Simulation summary

We ran optB88-vdW//rev-vdW-DF2 on a (210) slab of hafnium monosilicide (Pnma, orthorhombic) (outer planes as cut: Si2/Hf2/Hf2/Si2 at depths of 0.0/0.2/0.7/0.8 Å, axes: 6.9 × 3.8 × 5.2 Å) (remark: not checked against measurements) and found that its specific surface energy is 1.6 J m⁻².
We ran one-shot HSE06 on r2SCAN+rVV10 orbitals and geometries on a free-standing (010) film of 6 cation layers cut from polar orthorhombic (Pca21) HfO2 (polar axis c, with 1 × (O added as a peroxide) on each face per 26 Å² cell) (remark: not checked against measurements) and found that its specific surface energy (mean of both faces, relative to the crystal and free O2 at 0 K) is 2.1 J m⁻², its excess energy over the bulk monoclinic (P21/c) polymorph and free O2 molecules at 0 K is 639.3 meV per cation, its energy of the parent bulk crystal relative to the bulk monoclinic (P21/c) phase is 71.9 meV per cation, its adsorption energy per O atom as peroxide, relative to the bare film and O2 (negative if favorable) is 0.227 eV and its change in ionization potential relative to the bare film (from the bulk VBM, averaged over both surfaces) is -0.03 eV.